[PBEsol] wurtzite CdS (P6_3mc, hexagonal), neutral S vacancy (VS), 36-atom host supercell: mean radial shift ⟨Δr⟩ of the defect's first neighbours (negative if inward) = -0.284 Å, max. displacement of host atoms = 0.631 Å
[PBE] CoGa5Y (P4/mmm, tetragonal), neutral Co vacancy (VCo), 28-atom host supercell: mean radial shift ⟨Δr⟩ of the defect's first neighbours (negative if inward) = -0.049 Å, max. displacement of host atoms = 0.052 Å
[r2SCAN] Al3Na7O8 (P-1, triclinic), neutral Al vacancy (VAl) (site 3 of 3), 36-atom host supercell: mean radial shift ⟨Δr⟩ of the defect's first neighbours (negative if inward) = 0.320 Å, max. displacement of host atoms = 0.802 Å
[rev-vdW-DF2] Sb2SnTe4 (R-3m, rhombohedral), neutral Sb vacancy (VSb), 28-atom host supercell: mean radial shift ⟨Δr⟩ of the defect's first neighbours (negative if inward) = -0.024 Å, max. displacement of host atoms = 0.229 Å
[PBEsol] RbCd4As3 (R-3m), neutral Cd-on-As antisite (8-fold site), 32-atom cell: mean radial shift ⟨Δr⟩ of the defect's first neighbours (negative if inward) = -0.009 Å, max. displacement of host atoms = 0.075 Å
[PBE] Zn5S3Se2 (Cm), neutral S-on-Se antisite (site 1 of 2), 30-atom cell: mean radial shift ⟨Δr⟩ of the defect's first neighbours (negative if inward) = -0.090 Å, max. displacement of host atoms = 0.105 Å
[PBE] Ge2Si3 (R3m, rhombohedral), neutral Ge vacancy (VGe) (site 1 of 4), 40-atom host supercell: mean radial shift ⟨Δr⟩ of the defect's first neighbours (negative if inward) = -0.216 Å, max. displacement of host atoms = 0.464 Å
[PBE] CSi2 (Imm2, orthorhombic), neutral Si vacancy (VSi) (next to 4 Si), 30-atom host supercell: mean radial shift ⟨Δr⟩ of the defect's first neighbours (negative if inward) = -0.180 Å, max. displacement of host atoms = 0.396 Å
[PBE] C5Nb2Ta3 (R-3m, rhombohedral), neutral Ta vacancy (VTa) (site 1 of 2), 40-atom host supercell: mean radial shift ⟨Δr⟩ of the defect's first neighbours (negative if inward) = 0.042 Å, max. displacement of host atoms = 0.102 Å
[r2SCAN] Al4CuTi (Cmmm, orthorhombic), neutral Ti-on-Al antisite (TiAl) (site 5 of 5), 24-atom host supercell: mean radial shift ⟨Δr⟩ of the defect's first neighbours (negative if inward) = -0.038 Å, max. displacement of host atoms = 0.122 Å
[PBE] Hf2Zr2N3 (R3m), neutral N vacancy (next to 6 Zr), under -0.8% of biaxial strain in the (0001) plane (on the ordered crystal's own axes), 28-atom cell: mean radial shift ⟨Δr⟩ of the defect's first neighbours (negative if inward) = 0.034 Å, max. displacement of host atoms = 0.066 Å
[PBEsol] Ge3N8Zr3 (R3, rhombohedral), neutral Ge vacancy (VGe), 28-atom host supercell: mean radial shift ⟨Δr⟩ of the defect's first neighbours (negative if inward) = 0.297 Å, max. displacement of host atoms = 0.962 Å
[PBE] Co3NiSi8 (I4/mmm), neutral Co vacancy (site 1 of 2), 24-atom cell: mean radial shift ⟨Δr⟩ of the defect's first neighbours (negative if inward) = -0.058 Å, max. displacement of host atoms = 0.090 Å
[PBEsol] Na2Te4Zn3 (P-43m, cubic), neutral Na vacancy (VNa) (site 1 of 2), 36-atom host supercell: mean radial shift ⟨Δr⟩ of the defect's first neighbours (negative if inward) = -0.379 Å, max. displacement of host atoms = 0.379 Å
[PBE] N5Sc4Y (Immm, orthorhombic), neutral N vacancy (VN) (site 2 of 3), 30-atom host supercell: mean radial shift ⟨Δr⟩ of the defect's first neighbours (negative if inward) = 0.089 Å, max. displacement of host atoms = 0.124 Å
[PBE+D3(BJ)] Hf2ZrS4Se2 (C2/m), neutral Se vacancy, 27-atom cell: mean radial shift ⟨Δr⟩ of the defect's first neighbours (negative if inward) = 0.291 Å, max. displacement of host atoms = 0.294 Å
[PBE] Ru2Sc (P6_3/mmc, hexagonal), neutral Ru vacancy (VRu) (site 1 of 2), 36-atom host supercell: mean radial shift ⟨Δr⟩ of the defect's first neighbours (negative if inward) = -0.068 Å, max. displacement of host atoms = 0.125 Å
[PBE+D3(BJ)] Mo2S3Te (P3m1, trigonal), neutral S vacancy (VS) (site 2 of 3), 24-atom host supercell: mean radial shift ⟨Δr⟩ of the defect's first neighbours (negative if inward) = -0.015 Å, max. displacement of host atoms = 0.064 Å
[PBE+D3(BJ)] Al6Se5S (Cm), neutral Al vacancy (site 6 of 6), 36-atom cell: mean radial shift ⟨Δr⟩ of the defect's first neighbours (negative if inward) = -0.669 Å, max. displacement of host atoms = 1.196 Å
[PBE] GaInPSb (P3m1, trigonal), neutral Sb-on-In antisite (SbIn) (site 1 of 3), 36-atom host supercell: mean radial shift ⟨Δr⟩ of the defect's first neighbours (negative if inward) = 0.119 Å, max. displacement of host atoms = 0.158 Å
[LDA] KLiMnO2 (C2/m, monoclinic), neutral Li vacancy (VLi), 30-atom host supercell: mean radial shift ⟨Δr⟩ of the defect's first neighbours (negative if inward) = 0.220 Å, max. displacement of host atoms = 0.442 Å
[PBEsol] MoN2W (P6_3/mmc, hexagonal), neutral N vacancy (VN), 32-atom host supercell: mean radial shift ⟨Δr⟩ of the defect's first neighbours (negative if inward) = -0.014 Å, max. displacement of host atoms = 0.076 Å
[PBEsol] AsIn3Sb2 (P3m1, trigonal), neutral In vacancy (VIn) (next to 3 As and 1 Sb), 24-atom host supercell: mean radial shift ⟨Δr⟩ of the defect's first neighbours (negative if inward) = -0.308 Å, max. displacement of host atoms = 0.637 Å
[PBEsol] Fe6NiPt (P4/mmm, tetragonal), neutral Pt-on-Ni antisite (PtNi), 32-atom host supercell: mean radial shift ⟨Δr⟩ of the defect's first neighbours (negative if inward) = 0.067 Å, max. displacement of host atoms = 0.068 Å